DFT-r2SCAN gives Pb(Nb) (12-fold site) in tetragonal Nb₅Te₄ (I4/m) (1 out of 15) a density of states within about 0.4 eV of the Fermi energy of 0.536 states/eV per atom.
DFT-r2SCAN predicts that delta-Pd₂Al₃ has a density of states within about 0.4 eV of the Fermi energy of 0.225 states/eV per atom.
DFT-PBEsol predicts that cubic VRuRhZn (F4̄3m) (remark: without LO-TO splitting) has a maximum zone-center phonon frequency (no LO-TO splitting) of 238 cm⁻¹.
DFT-r2SCAN predicts that orthorhombic Nb₅Ru₆Pt (Immm) has a density of states within about 0.4 eV of the Fermi energy of 0.680 states/eV per atom.
v2-sregTM gives tetragonal Ta₄Ru₃Al(110) surface (P4/mmm) (t_film = 10.6 Å) an E_vac − EF of 4.5 eV.
HSE06+D3 gives a freestanding sheet of rhombohedral HfSe₂ (R3̄m) (thickness of 4 layers) a conduction band minimum below the vacuum level of 4.9 eV.
vdW-DF-cx predicts that monoclinic NiCu(001) surface (C2/m) (t_film = 17.0 Å) has an E_vac − EF of 4.6 eV.
DFT-r2SCAN predicts that orthorhombic Yb₂Ni₄As₃P (Amm2) (remark: doubtful: the average over energy may be far from the value at the Fermi level itself, and can even change the other way) has a density of states within about 0.4 eV of the Fermi energy of 2.024 states/eV per atom.
r²SCAN+rVV10 gives tetragonal Fe₃Co₂Pd (P4/mmm) a magnetic moment of 2.2 μ_B/atom.
DFT-PBEsol predicts that the (001) surface of Rh5CuAl6 (Immm) (19.1 Å film) has a surface energy per unit area of 1.8 J/m2.
BEEF-vdW gives neutral V(Ta) in orthorhombic TaRuPtPd (Pmmm) (32-atom supercell, elemental reference states) (remark: doubtful: it includes the strain energy of another functional's geometry) an E_form of 3.3 eV.
rev-vdW-DF2 gives Se(S) (site 1 of 2) in tetragonal SnS (P4/m) (1 out of 16) (remark: doubtful: it includes the strain energy of another functional's geometry) a substitution energy E_sub of 0.2 eV.